{"compound": "VCl4", "space_group": "#14", "method": "RPBE//rev-vdW-DF2", "remark": "not checked against measurements; open d shells are described poorly without a U", "G_f at 200 °C vs. solid V and Cl2 gas at 1 bar (harmonic) [eV atom⁻¹]": -0.862, "G_f at 300 °C vs. solid V and Cl2 gas at 1 bar (harmonic) [eV atom⁻¹]": -0.808, "G_f at 400 °C vs. solid V and Cl2 gas at 1 bar (harmonic) [eV atom⁻¹]": -0.755}
{"compound": "Ir3Si5", "space_group": "P21/c", "method": "optB88-vdW//rev-vdW-DF2", "remark": "not checked against measurements", "ΔG_f(200 °C), harmonic approximation [eV atom⁻¹]": -0.518, "ΔG_f(300 °C), harmonic approximation [eV atom⁻¹]": -0.516, "ΔG_f(400 °C), harmonic approximation [eV atom⁻¹]": -0.515}
{"compound": "Magnéli phase V4O7", "method": "RPBE//rev-vdW-DF2", "remark": "not checked against measurements; open d shells are described poorly without a U", "G_f at 200 °C vs. solid V and O2 gas at 1 bar (harmonic) [eV atom⁻¹]": -1.869, "G_f at 300 °C vs. solid V and O2 gas at 1 bar (harmonic) [eV atom⁻¹]": -1.809, "G_f at 400 °C vs. solid V and O2 gas at 1 bar (harmonic) [eV atom⁻¹]": -1.749}
{"compound": "TiZn16", "space_group": "#63", "method": "rev-vdW-DF2", "remark": "not checked against measurements", "ΔG_f(200 °C), harmonic approximation [eV atom⁻¹]": -0.048, "ΔG_f(300 °C), harmonic approximation [eV atom⁻¹]": -0.047, "ΔG_f(400 °C), harmonic approximation [eV atom⁻¹]": -0.045}
{"compound": "Rh2Al9", "space_group": "#14", "method": "r²SCAN+rVV10//rev-vdW-DF2", "remark": "not checked against measurements", "ΔG_f(200 °C), harmonic approximation [eV atom⁻¹]": -0.495, "ΔG_f(300 °C), harmonic approximation [eV atom⁻¹]": -0.493, "ΔG_f(400 °C), harmonic approximation [eV atom⁻¹]": -0.491}
{"compound": "beta-PdCl2", "method": "rev-vdW-DF2", "remark": "not checked against measurements; counts from a falsely ferromagnetic state of an element; has imaginary modes", "G_f at 200 °C vs. solid Pd and Cl2 gas at 1 bar (harmonic) [eV atom⁻¹]": -0.333, "G_f at 300 °C vs. solid Pd and Cl2 gas at 1 bar (harmonic) [eV atom⁻¹]": -0.279, "G_f at 400 °C vs. solid Pd and Cl2 gas at 1 bar (harmonic) [eV atom⁻¹]": -0.226}
{"compound": "TaB", "space_group": "#63", "method": "RPBE//rev-vdW-DF2", "remark": "not checked against measurements", "ΔG_f(200 °C), harmonic approximation [eV atom⁻¹]": -0.801, "ΔG_f(300 °C), harmonic approximation [eV atom⁻¹]": -0.797, "ΔG_f(400 °C), harmonic approximation [eV atom⁻¹]": -0.793}
{"compound": "Ti8C5", "space_group": "#166", "method": "rev-vdW-DF2", "remark": "not checked against measurements", "ΔG_f(200 °C), harmonic approximation [eV atom⁻¹]": -0.793, "ΔG_f(300 °C), harmonic approximation [eV atom⁻¹]": -0.788, "ΔG_f(400 °C), harmonic approximation [eV atom⁻¹]": -0.783}
{"compound": "rutile VO2", "space_group": "P42/mnm", "method": "r²SCAN+rVV10//rev-vdW-DF2", "remark": "not checked against measurements; has imaginary modes; open d shells are described poorly without a U", "G_f at 200 °C vs. solid V and O2 gas at 1 bar (harmonic) [eV atom⁻¹]": -2.402, "G_f at 300 °C vs. solid V and O2 gas at 1 bar (harmonic) [eV atom⁻¹]": -2.345, "G_f at 400 °C vs. solid V and O2 gas at 1 bar (harmonic) [eV atom⁻¹]": -2.288}
{"compound": "V5P3", "space_group": "#193", "method": "RPBE//rev-vdW-DF2", "remark": "not checked against measurements", "formation free energy at 200 °C with harmonic phonons, referenced to solid V and black phosphorus [eV atom⁻¹]": -0.748, "formation free energy at 300 °C with harmonic phonons, referenced to solid V and black phosphorus [eV atom⁻¹]": -0.741, "formation free energy at 400 °C with harmonic phonons, referenced to solid V and black phosphorus [eV atom⁻¹]": -0.734}
{"compound": "VO3", "space_group": "#12", "method": "optB88-vdW//rev-vdW-DF2", "remark": "not checked against measurements; has imaginary modes; open d shells are described poorly without a U", "G_f at 200 °C vs. solid V and O2 gas at 1 bar (harmonic) [eV atom⁻¹]": -1.825, "G_f at 300 °C vs. solid V and O2 gas at 1 bar (harmonic) [eV atom⁻¹]": -1.762, "G_f at 400 °C vs. solid V and O2 gas at 1 bar (harmonic) [eV atom⁻¹]": -1.700}
{"compound": "VAl10", "space_group": "#227", "method": "optB88-vdW//rev-vdW-DF2", "remark": "not checked against measurements", "ΔG_f(200 °C), harmonic approximation [eV atom⁻¹]": -0.105, "ΔG_f(300 °C), harmonic approximation [eV atom⁻¹]": -0.103, "ΔG_f(400 °C), harmonic approximation [eV atom⁻¹]": -0.100}